melt-quenched amorphous Zn–Sn–Si–O (26.1 at.% Zn, 8.8 at.% Sn, 7.1 at.% Si and 58 at.% O) by r2SCAN meta-GGA (remark: a learned potential made the glass) → static dielectric constant 11.9
melt-quenched amorphous La–Al–O (30 at.% La, 10 at.% Al and 60 at.% O) by r2SCAN meta-GGA (remark: a learned potential made the glass) → static dielectric constant 22.4